Calculated properties

[MS-B86bl] Ca2PdAu3In2 (P3m1), Na substituting for Ca (14-fold site), 1 in 8 (remark: doubtful: it includes the strain energy of another functional's geometry): energy of substitution = 1.53 eV
[r2SCAN meta-GGA] BaScCuTe3 (#63), Pb_Ba defect, substituted fraction x = 1/6: energy of substitution = 3.66 eV
[r2SCAN+D4] P, As_P defect in a sheet, substituted fraction x = 1/48: energy of substitution = 0.20 eV
[MACE-MPA-0 (machine-learned potential)] CuHg2GaSe4 (#121), Cd_Hg defect, substituted fraction x = 1/8: energy of substitution = -0.82 eV